DFT results

Q: What does SOGGA give for ordered Ta0.5Nb0.5Sn2 (space group I422)?
A: The DOS within ~0.4 eV of EF is 0.577 states/eV per atom and the E_mix (ref. TaSn2 and NbSn2, both I4/mcm) is -1.426 meV per atom.